r2SCAN+U run on Ca3Fe3SbSi2O14 (No. 150) finished: density ρ = 3.94 g/cm³, energy relative to competing phases = 42 meV atom⁻¹
DFT (r2SCAN) run on anatase HfO2 (I41/amd) finished: density ρ = 8.32 g/cm³, energy relative to competing phases = 33 meV atom⁻¹, cohesive energy per atom = 7.78 eV/atom; vs experiment: HfO2 (monoclinic, P21/c): cohesive energy 7.81 eV per atom (atomization enthalpy at 298 K, thermochemical cycle); HfO2 (phase not stated): density 10.2 g/cm³
r2SCAN+rVV10 run on Y4ScN4F2 (No. 164) finished: density ρ = 5.45 g/cm³, energy relative to competing phases = 42 meV atom⁻¹, cohesive energy per atom = 6.45 eV/atom, electronic density of states at the Fermi level N(E_F) = 0.13 per eV per atom
r2SCAN+U run on Ba2Sr2Ni8V7MoO32 (No. 1) finished: density ρ = 4.94 g/cm³, energy relative to competing phases = 72 meV atom⁻¹
DFT (r2SCAN) run on KSc2Ta7C9 (No. 123) finished: density ρ = 10.23 g/cm³, energy relative to competing phases = 192 meV atom⁻¹, cohesive energy per atom = 7.57 eV/atom, electronic density of states at the Fermi level N(E_F) = 0.27 per eV per atom
DFT (r2SCAN) run on Sr3Ga2V3O12 (No. 230) finished: density ρ = 4.88 g/cm³, energy relative to competing phases = 93 meV atom⁻¹, cohesive energy per atom = 5.67 eV/atom
DFT (r2SCAN) run on CdScO2 (No. 166) finished: density ρ = 5.42 g/cm³, energy relative to competing phases = 213 meV atom⁻¹, cohesive energy per atom = 5.21 eV/atom, electronic density of states at the Fermi level N(E_F) = 0.28 per eV per atom
DFT (r2SCAN) run on HfSnN2 (No. 166) finished: density ρ = 9.09 g/cm³, cohesive energy per atom = 5.67 eV/atom, electronic density of states at the Fermi level N(E_F) = 0.079 per eV per atom